We ran DFT-PBEsol on tetragonal SrTi₂C₂ in I4/mmm, no. 139 and found that its density of states within about 0.2 eV of the Fermi level is 0.439 states/eV per atom, its shear modulus (Hill average) is 22.53 GPa, its Young's modulus (Hill average) is 61.20 GPa, its elastic constant C11 is 178.0 GPa, its elastic constant C12 is 46.11 GPa and its elastic constant C13 is 18.67 GPa. We ran mBEEF on cubic NbVMn₂ in Fm-3m, no. 225 (cell parameters taken from NbVMo₂) (remark: doubtful: the run may have ended in a false, metastable or unconverged electronic or spin state) and found that its density of states within about 0.2 eV of the Fermi level is 2.061 states/eV per atom, its mean Fermi velocity is 2.074 10⁵ m/s, its spin polarisation near the Fermi level is -25.38 % and its largest spin moment on one atom is 3.347 μB. We ran DFT-HSE06 on B2 NiMn ([111] axis strained uniaxially by +4.5%) and found that its density of states within about 0.2 eV of the Fermi level is 0.132 states/eV per atom, its spin polarisation near the Fermi level is 99.78 %, its largest spin moment on one atom is 4.095 μB, its energy relative to the unstrained cell is 18.57 meV/atom and its uniaxial stress, positive in tension is 10.50 GPa. We ran DFT (LDA) on orthorhombic CaIr₂C₂ in Fddd, no. 70 and found that its density of states within about 0.2 eV of the Fermi level is 0.424 states/eV per atom. We ran MS-PBEl on hexagonal Ti₂RhPtIn₂ in P-6m2, no. 187 and found that its density of states within about 0.2 eV of the Fermi level is 0.582 states/eV per atom. When tetragonal Sc₂MnAuC in P4/mmm, no. 123 (under 4 GPa pressure) is calculated with HSE03 (remark: not the ground state), the density of states within about 0.2 eV of the Fermi level is 0.324 states/eV per atom, the spin polarisation near the Fermi level is 20.47 % and the largest spin moment on one atom is 3.584 μB. When hexagonal TaAu₃ in P6₃/mmc, no. 194 is calculated with M11-L, the density of states within about 0.2 eV of the Fermi level is 0.853 states/eV per atom. When MoAlSi in Fdd2 (on the lattice of TaAlSi) is calculated with SOGGA, the density of states within about 0.2 eV of the Fermi level is 0.704 states/eV per atom.